[r2SCAN] RuIrAgCu (space group #156) (remark: without LO-TO splitting): highest Γ-point phonon frequency = 254 cm-1